Relaxed structures from a DFT study of a (100) superlattice of anatase TiO2 and SiO2; 2 and 2 cation planes in turn, stress-free

They can include metastable forms, forms that only their symmetry keeps from distorting, and reference structures, such as a clean host or a free molecule. Many lattices were held, and may come from another functional. Learned potentials proposed many of the starting structures, and made any amorphous part.

A crystal, started in the anatase structure (TiSiO4), relaxed in PBEsol with the lattice free:
{"group": "P2/m", "cell": {"a": 7.124, "b": 3.616, "c": 9.884, "beta": 92.56}, "sites": [["O", "2m", 0.0694, 0, 0.1259], ["O", "2m", 0.1408, 0, 0.6387], ["O", "2m", 0.3243, 0, 0.9242], ["O", "2m", 0.3688, 0, 0.3205], ["O", "2n", 0.1129, 0.5, 0.4236], ["O", "2n", 0.1483, 0.5, 0.7793], ["O", "2n", 0.3721, 0.5, 0.5718], ["O", "2n", 0.3744, 0.5, 0.1606], ["Si", "2m", 0.1426, 0, 0.8127], ["Si", "2n", 0.1341, 0.5, 0.6018], ["Ti", "2m", 0.3165, 0, 0.1141], ["Ti", "2n", 0.3761, 0.5, 0.3666]]}

A crystal, started in the anatase structure (TiSiO4), relaxed in r2SCAN+rVV10 with the lattice free:
{"group": "P2/m", "cell": {"a": 7.086, "b": 3.612, "c": 9.843, "beta": 92.4}, "sites": [["O", "2m", 0.0697, 0, 0.1259], ["O", "2m", 0.14, 0, 0.6383], ["O", "2m", 0.3257, 0, 0.9219], ["O", "2m", 0.3696, 0, 0.3206], ["O", "2n", 0.1123, 0.5, 0.4232], ["O", "2n", 0.1479, 0.5, 0.7791], ["O", "2n", 0.371, 0.5, 0.5721], ["O", "2n", 0.376, 0.5, 0.1591], ["Si", "2m", 0.142, 0, 0.8121], ["Si", "2n", 0.1336, 0.5, 0.602], ["Ti", "2m", 0.3187, 0, 0.1129], ["Ti", "2n", 0.3762, 0.5, 0.3664]]}

A crystal, started in the anatase structure (TiSiO4), relaxed in LDA with the lattice free:
{"group": "P2/m", "cell": {"a": 7.016, "b": 3.594, "c": 9.802, "beta": 92.2}, "sites": [["O", "2m", 0.073, 0, 0.1234], ["O", "2m", 0.1396, 0, 0.6398], ["O", "2m", 0.3308, 0, 0.9221], ["O", "2m", 0.3699, 0, 0.3196], ["O", "2n", 0.1136, 0.5, 0.4232], ["O", "2n", 0.147, 0.5, 0.7813], ["O", "2n", 0.3719, 0.5, 0.5718], ["O", "2n", 0.3786, 0.5, 0.1603], ["Si", "2m", 0.1419, 0, 0.8146], ["Si", "2n", 0.1336, 0.5, 0.6029], ["Ti", "2m", 0.3244, 0, 0.1136], ["Ti", "2n", 0.3764, 0.5, 0.3654]]}
